When an F atom (in F3Si; bonded to Si, and to Hf of the surface) of reacted SiF4 (split into F3Si (on Hf and O) and F (on Hf)) on bare (001) surface of monoclinic HfO2 (coverage 0.95 per nm²) is calculated with r2SCAN+rVV10 (remark: the surface is metastable, as it has a lower form; other products may be lower), the bond length F-Si is 1.62 Å, the bond length F-Hf (to the surface) is 2.32 Å and the height above the adsorbate-free surface's top heavy atom is 0.9 Å.

When a surface F atom (bonded to Si of the adsorbate; 0.2 Å above the adsorbate-free surface's top heavy atom) beside reacted Si(OEt)4 (split into C6H15FO3Si (with F from the slab, with no bond to the surface) and C2H5O (on Si)) on (2×1)-reconstructed Si(100) surface with each dimer atom capped by one F (coverage 0.85 per nm²) is calculated with r2SCAN+rVV10 (remark: other products may be lower), the bond length F-Si (to the adsorbate) is 1.61 Å.

When the fluorine-vacancy pair (F_O–v_Hf) in tetragonal HfSiO4 in I41/amd (charge -1, C1 symmetry) is calculated with RPBE at r2SCAN's lattice, the bond length F-Si (at the defect) is 1.626 Å and the bond length O-O (at the defect) is 1.499 Å.